Computed values

Formula; System; Theory; Wiberg index of the scissile Si–H bond to the leaving group; net atomic charge of the silicon centre from intrinsic atomic orbitals [e]; IAO atomic charge on the departing H atom [e]
second transition state in the aqueous cleavage of the Si-H bond of SiH3-H by F⁻; "3 further explicit waters, etchant at 1 mol/L, associative path; at this point: Si-H breaks and H transfer"; ωB97M-V/SMD//B3LYP-D4; 0.23; 0.98; -0.23